Calculated properties

Compound & Symmetry & System & Functional & Remark & Result \\
\hline
Ru(EtCp)2 adsorbed on amorphous Al2O3 with 7.2 OH per nm² & - & coverage 0.45 per nm², intact & HSE06-D3//r²SCAN+rVV10 & not checked against measurements; one small patch, and a learned potential made the glass; the surface is metastable, as it has a lower form & adsorption energy (negative if bound) -1.18 eV \\
wurtzite AlN & P63mc & Mo at the Al position (MoAl), charge +3, atom: Al with 4 N at 1.86 to 2.02 Å, 3.2 Å from the defect & r²SCAN ΔSCF & such values missed their lab check, which had only other elements & Al 2p core-level binding energy shift from the defect-free crystal 1.66 eV; initial-state contribution to the Al 2p core-level shift relative to the perfect crystal 1.71 eV; final-state relaxation contribution to the Al 2p BE shift from the perfect-lattice value -0.05 eV \\
polar orthorhombic (Pca21) ZrO2 & - & (011) film at -3% biaxial strain & GGA-PBEsol & not checked against measurements & average clamped static dielectric constant 25.6; out-of-plane static relative permittivity of the film, strain-clamped 27.2; average high-frequency dielectric constant ε_∞ 5.54; ε_aa(0) at fixed strain, a being the long axis 20.8; ε_22(0), electronic plus ionic, at fixed strain 27.5; static dielectric constant along the polar c axis at fixed strain 28.3 \\
Cu2O(100) with bridging OH at an areal density of 5.6/nm², standing in for copper's native oxide & - & H2O adsorbed on a full inhibitor layer of aniline (bound by aniline + OH* → C6H6N* + H2O; 4.2 per nm²), 1.43 nm² cell & transition-state theory on rev-vdW-DF2//r²SCAN+rVV10 & r2SCAN+rVV10 missed its lab check on layers' densities and losses & log10[k_des,mol (s⁻¹)] at 150 °C 12.4 \\
hydrogenated a-SiCN containing 39 atom % H (Si36N22C28H54 supercell) & - & reaction Si-C + H2 → Si-H + H-C of one molecule with one Si-C bond, at one 1.89 Å bond picked as typical, with the attacked Si bonded to 1 N and 3 C, and the leaving C to 4 Si at angles of 89°, 104° and 132° to the bond & r²SCAN on r²SCAN+rVV10 geometries & the same calculation in r2SCAN+rVV10 missed its lab check on reaction energies; the glass is a bond-switching model & net reaction energy E_rxn (reference: molecule in vacuum and empty glass matrix, negative values favorable) 1.85 eV \\
P21/c Hf0.5Zr0.5O2 co-doped with 6.25% Y and 6.25% Ga on the cation sublattice, charge-compensated by vacancies on 3.12% of O sites & - & stress-free, one quasi-random Hf14Zr14Y2Ga2O62 cell & HSE06 & not checked against measurements & calculated bandgap energy (counting any defect levels) 5.53 eV \\
Ga2O3 in the amorphous state & - & Ga atom (bonded to 5 O; 3.48 Å from the defect) at an O vacancy holding two H (charge +2; as one H on metal and a hydroxyl; the missing O was bonded to 3 Ga; nearest metals Ga at 1.8 Å, Ga at 1.9 Å, Ga at 2.4 Å, Ga at 3.1 Å and Ga at 3.5 Å) & LAK on r²SCAN geometries & such values missed their lab check; a learned potential made the glass & gallium-71 quadrupolar coupling C_Q -16.7 MHz \\
Ru & P63/mmc & freestanding (0001) thin film (t = 1.49 nm), 7 atomic layers, 300 K, current along [11-20] & PBEsol on rescaled r²SCAN geometries & not checked against measurements & G_ball/W 30.9 G₀/nm; ballistic electrical conductance divided by cross-section area 1.61 ×10¹⁵ S/m²; per-area ballistic conductance ratio (G/A)/(G/A)_bulk 1.10; (σ/τ)/(σ/τ)_bulk at equal constant τ 0.918 \\